DFT results

compound & space group & case & theory & remark & electron affinity [eV] & observed \\
\hline
TaNbO$_5$ & Cc, no. 9 & (2 0 $\bar{1}$) surface plane, top layer O, then O, O, Ta, a half-occupied layer of O and Nb, from the bulk band edges & DFT-r2SCAN & - & 6.24 & - \\
delafossite copper indium oxide & R$\bar{3}$m, no. 166 & (01$\bar{1}$2) surface plane, top layer O, then CuIn, from the bulk band edges & DFT-r2SCAN & - & 4.23 & - \\
Ba4O3 & P-43m & (100) surface, ending in half a plane of O over 2 Ba, from the bulk band edges & DFT-HSE06 & - & 2.03 & - \\
C$_3$H$_6$KO$_7$P & P2$_1$2$_1$2$_1$, no. 19 & (1 0 1) surface plane, top layer H (out of KH), then H (out of HC), HO$_2$ (out of KHO$_3$), KO (out of KHO$_3$), O, C (out of HC), P, C, H, K (out of KH) and H, from the bulk band edges & DFT-HSE06 & - & -0.11 & - \\
Ba2Ta6O15(TeO3)2 & C2/m & (20-1) surface, ending in half a plane of O over O, from the bulk band edges & DFT-HSE06 & - & 4.04 & - \\
Al$_2$Si$_2$O$_7$ & C2/c, no. 15 & (1 1 $\bar{1}$) surface plane, top layer 2 O, then AlO, from the bulk band edges & DFT-r2SCAN & - & 2.33 & - \\
half-Heusler TmNiBi & - & (1 0 0) surface plane, top layer a half-occupied layer of Ni, then TmBi, from the bulk band edges & DFT-r2SCAN & 4f levels left out & 3.35 & - \\
C8H40N4O16P4 & P21/c & (010) surface, ending in H over H, CH (out of CH3), O (out of PO), H (out of H2N), O, HN (out of H2N), P (out of PO), 2 H (out of CH3), CHO and O, from the bulk band edges & r²SCAN+rVV10 & - & 0.00 & - \\
low-temperature monoclinic barium bismuthate & P2$_1$/c, no. 14 & (1 1 1) surface plane, top layer 2 O, then 2 O and O, from the bulk band edges & DFT-HSE06 & - & 4.33 & - \\
AgPtF6 & P-1 & (10-1) surface, ending in half a plane of F over F, from the bulk band edges & DFT-r2SCAN & - & 8.05 & - \\
iron(II) aluminate & I4$_1$/amd, no. 141 & (0 0 1) surface plane, top layer a half-occupied layer of Fe, then 2 O, from the bulk band edges & r²SCAN+U & - & 1.52 & - \\
CuCoO$_3$ & R$\bar{3}$, no. 148 & (01$\bar{1}$2) surface plane, top layer 2 O, then CuCo, from the bulk band edges & DFT-HSE06 & - & 4.76 & - \\
BaCu3O4 & Cmmm & (001) surface, ending in half a plane of Ba over Cu3O4, from the bulk band edges & DFT-HSE06 & - & 0.10 & - \\
aluminum nitride & P4$_2$/mnm, no. 136 & (0 0 1) surface plane, top layer AlN, then AlN, from the bulk band edges & DFT-r2SCAN & - & 1.64 & AlN (wurtzite, P63mc): electron affinity 1.9 eV (298 K) \\
BeZnSn$_2$As$_4$ & I$\bar{4}$, no. 82 & (1 0 1) surface plane, top layer a half-occupied layer of Zn, then As, from the bulk band edges & DFT-HSE06 & - & 3.88 & - \\
Li3TiF6 & C2/c & (010) surface, ending in 3 Li over Li6F12, from the bulk band edges & r²SCAN+U & - & 2.35 & - \\